First-principles data

Compound, Space group, System, Method, Remark, Result
CrPt7, Fm-3m, -, PBEsol, -, density of electronic states g(E) within roughly 0.4 eV on either side of the Fermi level 1.293 states/eV per atom; spin polarisation near the Fermi level 24.31 %; modulus of rigidity (Hill average) 82.38 GPa; isotropic Young's modulus in the Voigt–Reuss–Hill (VRH) scheme 224.3 GPa; single-crystal elastic constant C11 353.4 GPa; single-crystal elastic constant C12 227.1 GPa
La5InSe4, I4/m, -, PBEsol, -, compression modulus 68 GPa
(110)-oriented RhZn8 surface, I4/mmm, 11.5 Å film, vdW-DF-cx, doubtful, density of electronic states g(E) within roughly 0.2 eV on either side of the Fermi level 0.342 states/eV per atom
Hf2FeCo3Ni3, P1, -, MACE-MPA-0 (machine-learned potential), -, transverse sound velocity v_t of the polycrystalline aggregate 2.479 km s⁻¹; Debye temperature from elastic wave velocities 351.5 K
(100)-oriented BaUTe4 surface, C2/m, 18.4 Å film, PBEsol, -, average nearest-neighbour interatomic distance 3.069 Å; distance between the top and bottom atomic planes of the slab 16.13 Å; shortest interatomic distance 2.811 Å
(110)-oriented La4AgAl surface, P4/mmm, 5.4 Å film, r2SCAN, -, density of electronic states g(E) within roughly 0.2 eV on either side of the Fermi level 1.037 states/eV per atom
pyrite-type PdN2, Pa-3, "Hf substituting for Pd, 1 in 8", r2SCAN, -, a-axis lattice constant 4.969 Å; average distance from the dopant site to its 6 nearest neighbors 2.202 Å
TaRhZn2, Cmm2, -, PBEsol, -, Debye temperature from elastic wave velocities 328.3 K
aluminium diboride, P6/mmm, -, r2SCAN, -, density of electronic states g(E) within roughly 0.4 eV on either side of the Fermi level 0.117 states/eV per atom
CsPbAs, R3m, "(010) surface, 19.6 Å film", PBEsol, -, E_surf 0.35 J/m²
YTaN2, R-3m, -, LDA, -, density of electronic states g(E) within roughly 0.4 eV on either side of the Fermi level 0.334 states/eV per atom
Nb2CuZn3, P63/mmc, "neutral Vac_Cu, 36-atom cell", BEEF-vdW, -, density of electronic states g(E) within roughly 0.4 eV on either side of the Fermi level 0.888 states/eV per atom